At the mBJ level, CdMgZn₂S₄ (P3m1) shows a calculated widest gap in the density of states around E_F of 3.221 eV and a calculated HOMO-LUMO energy gap ΔE_HL of 3.221 eV.

At the PBE level, MgZnSi₂O₆ (R3) (remark: doubtful) shows a reciprocal of the direction-averaged inverse hole effective mass of 2.401 mₑ.

According to PBE0, anti-Ruddlesden–Popper Ca₄As₂O has a calculated widest gap in the density of states around E_F of 2.646 eV and a calculated HOMO-LUMO energy gap ΔE_HL of 2.646 eV.

According to GFN1-xTB (tight binding), a neutral Ge-on-Sn antisite in SnSi3CGe3 (P3m1) (32-atom cell) has a N(E) within ~0.4 eV of E_F of 0.254 states/eV per atom.

At the PBEsol+D3(BJ) level, Cd substituting for Al in InGa2AlO6 (R3) (1 in 4) (remark: doubtful: it includes the strain energy of another functional's geometry) shows a ΔE_sub of 7.12 eV.

At the vdW-DF2 level, a two-dimensional crystal of Sn₃SiGeC₃ (P3m1) (2L) shows an electronic DOS g(E_F) of 0.188 states/eV per atom.

At the GW (G₀W₀@PBE) level, NaLiTa₂O₆ (R3) shows a calculated E_g of 4.81 eV.

According to optB86b-vdW, tetragonal tin monophosphide has a N(E) within ~0.2 eV of E_F of 0.262 states/eV per atom and a Fermi velocity averaged over the Fermi surface of 12.97 10⁵ m/s.